WMo₃Se₄Te₄ (Pm, monoclinic) by DFT (LDA) (remark: doubtful: it includes the strain energy of another functional's geometry) -> E_form -0.45 eV per atom
2H-SnS2 (P-3m1) by DFT (LDA) -> mean atomic volume 21.6 Å³ per atom
Ga₂AlAs₂Sb (Cm, monoclinic) by PBE+D3 -> electron effective mass 0.03 m₀
gallium monoselenide, two-dimensional crystal, on the lattice of GaTe by PBE+D3 -> reciprocal of the direction-averaged inverse hole effective mass 2.337 m₀
CsScFeF₆ (Imma, orthorhombic) by PBE+U -> mean atomic volume 17.9 Å³ per atom
Cu₂WS₂Se₂ (Fmm2, orthorhombic) by DFT (LDA) -> calculated Eg^dir 1.297 eV
HfZrC₂ (P4/mmm, tetragonal) by PET-MAD-S 1.6 (machine-learned potential) -> E_form -1.09 eV per atom
cubic perovskite strontium titanium trioxide, +3% biaxial strain in the (001) plane by DFT (PBEsol) -> calculated band gap 1.67 eV; vs experimental value: unstrained SrTiO3 (Pm-3m): band gap 3.2 eV (298 K)
K3LiO2 (Pn-3m), at 4 GPa by PET-OMat-S (machine-learned potential) -> mean atomic volume 18.1 Å³ per atom
CoNiSi₂Ge₂ (R-3m, rhombohedral) by DFT (PBEsol) -> mean atomic volume 13.7 Å³ per atom
Ga₂PAs (R3m, rhombohedral), on the lattice of In2PAs by hybrid DFT (HSE06) -> calculated Eg^dir 0.161 eV; vs experimental value: GaP0.5As0.5 (alloy, F-43m): smallest direct gap 2.04 eV (polycrystal, 1e+17 carriers per cm³, 300 K, electroreflectance)
CoNi₂Si₆ (I4/mmm, tetragonal), +2.25% shear strain between [001] and [100] by RPBE -> D(E) averaged from about 0.2 eV below to about 0.2 eV above EF 0.172 states/eV per atom
Cd₂TiSnO₆ (R3, rhombohedral), +1% biaxial strain in the (0001) plane by DFT (r2SCAN) (remark: doubtful) -> reciprocal of the direction-averaged inverse hole effective mass 1.461 m₀
Ti3SiO8 (Pm) by DFT (PBE) -> mean atomic volume 15.6 Å³ per atom
MnCrGa₂ (Fm-3m, cubic) by DFT (PBE) -> mean atomic volume 13.5 Å³ per atom
HfZrS₄, two-dimensional crystal by SCAN -> VBM depth below vacuum 6.76 eV
Ti₃W₃C₅ (Cm, monoclinic) by DFT (PBEsol) -> a-axis length 5.256 angstrom, b 9.089 angstrom, c-axis length 5.282 angstrom, ρ_calc 10.54 g/cm³, mean NN distance 2.061 angstrom, lattice angle β of the conventional cell 109.4 °
NbW₂MoSe₈ (Pmm2, orthorhombic) by r2SCAN+rVV10 -> D(E) averaged from about 0.4 eV below to about 0.4 eV above EF 0.258 states/eV per atom
BeMg (P-6m2), at 8 GPa by DFT (LDA) -> mean atomic volume 13.1 Å³ per atom
CdZnS2 (P3m1) by PBEsol+D3 -> elastic tensor component C13 56.94 GPa, elastic tensor component C33 135.0 GPa, elastic tensor component C44 20.28 GPa, Poisson's ratio from the Hill-averaged bulk and shear moduli 0.363, polycrystalline P-wave velocity 4.826 km s⁻¹, polycrystalline transverse sound velocity 2.240 km s⁻¹
NbW2CN2 (P-6m2), +2.4% uniaxial strain along [0001] by TPSS -> calculated band gap 0.00 eV
Co₂Pt₅NiSi₈ (Cm, monoclinic), +2% uniaxial strain along [100] by DFT (r2SCAN) -> calculated band gap 0.00 eV
BiInSeTe2, sheet by DFT (LDA) (remark: doubtful) -> VBM depth below vacuum 5.64 eV
MoSSe (P-3m1, trigonal) by PBE+D3(BJ) -> isotropic shear modulus μ (Hill approximation) 42.63 GPa, VRH-averaged elastic modulus E 102.8 GPa, elastic tensor component C11 206.9 GPa, elastic tensor component C12 46.95 GPa, elastic tensor component C13 11.94 GPa